First-principles data

Ca2Ru2O7 (Imma), Fe substituting for Ru (site 1 of 2), 1 in 8
functional: BEEF-vdW
remark: doubtful
density of states within about 0.4 eV of the Fermi level: 0.519 states/eV per atom
spin polarisation near the Fermi level: 8.20 %
net spin moment of the cell: 0.792 μB
largest spin moment on one atom: 2.276 μB

rhombohedral Ca2NBr (R-3m)
functional: HSE06@PBE
computed smallest direct gap: 3.758 eV

tetragonal HgTi (P4/mmm), (101) surface, 14.4 Å thick film
functional: r²SCAN
density of states within about 0.2 eV of the Fermi level: 0.690 states/eV per atom
spin polarisation near the Fermi level: 22.24 %
largest spin moment on one atom: 1.269 μB

trigonal NbTaN2 (P321), arsenic atom occupying a nitrogen lattice site (As_N) (next to 2 Nb and 3 Ta), substitution level 1/18
functional: r²SCAN
density of states within about 0.4 eV of the Fermi level: 0.144 states/eV per atom